Task: estimate the r2SCAN meta-GGA result for a (10-10) slab of LaNi6Ge4 (P-6m2) (no spin).
Answer: surface energy 1.53 J/m²

Q: What does r2SCAN meta-GGA give for a (1 0 1) slab of Ni4Ir (I4/m)?
A: The surface energy is 2.50 J/m².

Q: What does r²SCAN+rVV10 give for a (2 0 -1) slab of Bi4Sb3Te (Pm)?
A: The surface energy is 0.40 J/m².

Q: What does r²SCAN+rVV10 give for the (100) surface of La5Au2As (Pbam)?
A: The surface energy is 0.78 J/m².

Task: estimate the r2SCAN meta-GGA result for a (2 1 1) slab of TiPtZn2 (F-43m).
Answer: surface energy 1.74 J/m²

Task: estimate the r2SCAN meta-GGA result for a (1 0 1) slab of Cu2CdGeTe2S2 (C2).
Answer: surface energy 0.40 J/m²

Q: What does r²SCAN+rVV10 give for a (1 1 -3) slab of Na2Zn2S3 (P2_1/c)?
A: The surface energy is 0.49 J/m².

Task: estimate the r2SCAN meta-GGA result for a (1 1 0) slab of BeGa2SiN4 (I-4).
Answer: surface energy 3.36 J/m²

Task: estimate the r²SCAN+rVV10 result for a (1 1 0) slab of Li2GeTe3 (Cmc2_1).
Answer: surface energy 0.34 J/m²

Q: What does r2SCAN meta-GGA give for the (111) surface of Fe2Pt3Al (Cmmm)?
A: The surface energy is 1.90 J/m².

Q: What does r2SCAN meta-GGA give for a (10-12) slab of Nb2Co3Ge (P6_3/mmc)?
A: The surface energy is 2.47 J/m².

Q: What does r²SCAN+rVV10 give for a (0 0 1) slab of Li2TlBr5 (Cm) (remark: perhaps lowered by a distortion)?
A: The surface energy is 0.15 J/m².

Task: estimate the r2SCAN meta-GGA result for a (2 1 0) slab of cubic perovskite BaVO3 (remark: perhaps lowered by a distortion).
Answer: surface energy 0.73 J/m²

Q: What does r2SCAN meta-GGA give for the (021) surface of Ta11NiSi24 (C2) (no spin)?
A: The surface energy is 2.03 J/m².

Task: estimate the r²SCAN+rVV10 result for a (1 2 0) slab of Nb2Pd3Se8 (Pbam).
Answer: surface energy 0.41 J/m²

Q: What does r²SCAN+rVV10 give for a (0001) slab of CaBi2Se4 (R-3m)?
A: The surface energy is 0.14 J/m².

Q: What does r2SCAN meta-GGA give for the (105) surface of MgCdSn2P4 (I-4) (remark: may be polar)?
A: The surface energy is 0.90 J/m².

Task: estimate the r2SCAN meta-GGA result for a (0001) slab of Al6C3N2 (R-3m).
Answer: surface energy 0.94 J/m²

Task: estimate the r²SCAN+rVV10 result for a (1 0 2) slab of Al2SiTe (I-42d).
Answer: surface energy 0.88 J/m²

Q: What does r2SCAN meta-GGA give for a (1 3 1) slab of MnFe6Co5 (Cmmm)?
A: The surface energy is 2.72 J/m².

Task: estimate the RPBE result for the (211) surface of Ni2B (I4/mcm) (no spin).
Answer: surface energy 1.90 J/m²

Task: estimate the r2SCAN meta-GGA result for the (101) surface of La3B2N4 (Immm).
Answer: surface energy 1.31 J/m²

Q: What does r2SCAN meta-GGA give for a (3 1 1) slab of Zr4Re2N (Fd-3m)?
A: The surface energy is 2.33 J/m².

Q: What does r²SCAN+U+rVV10 give for a (0 1 1) slab of beta-CrPO4?
A: The surface energy is 1.46 J/m².

Task: estimate the r²SCAN+rVV10 result for a (0 1 0) slab of ordered Sr0.75Ca0.25S (Cmmm).
Answer: surface energy 0.58 J/m²

Task: estimate the r2SCAN meta-GGA result for a (1 1 1) slab of Nb3Sb2Te5 (Pm-3m).
Answer: surface energy 0.78 J/m²

Task: estimate the r2SCAN meta-GGA result for a (0 0 1) slab of LaAg3Au (P2_1/m).
Answer: surface energy 0.95 J/m²

Task: estimate the r2SCAN meta-GGA result for a (3 3 2) slab of Zr4PtAl (I422).
Answer: surface energy 1.80 J/m²

Q: What does r2SCAN meta-GGA give for a (0001) slab of TiV2C2 (R-3m)?
A: The surface energy is 2.70 J/m².

Task: estimate the DFT-LDA result for a (0 0 1) slab of LaPd3Pt2 (Cmmm).
Answer: surface energy 1.93 J/m²

Task: estimate the r²SCAN+rVV10 result for the (100) surface of Hg8Cd3MnTe12 (P1).
Answer: surface energy 0.34 J/m²

Q: What does r²SCAN+rVV10 give for the (20-1) surface of AlSn16(BF4)7F28 (Cm)?
A: The surface energy is 0.21 J/m².